DFT results

m-HfO2(010) sandwiched by Pt(111) electrodes, Hf atom (bonded to 6 O at 2.01 to 2.23 Å and 1 Pt at 3.43 Å; 2.2 Å from the defect's centre; 2.6 Å into the monoclinic HfO2(010) from the electrode's outer plane) at an O vacancy (4.1 Å into the monoclinic HfO2(010) from the electrode's outer plane) in a stack; PBEsol ΔSCF on r2SCAN geometries (remark: atoms' shifts narrowly missed their lab check; one small model of the interface; atoms move off their sites; the defect has rebonded away from its first site; the oxide's binding energies are probably too high); difference of the Hf 4f binding energy from that of gaseous HfF4 (the solid's counted from the Fermi level, and the gas's from the vacuum level) -9.06 eV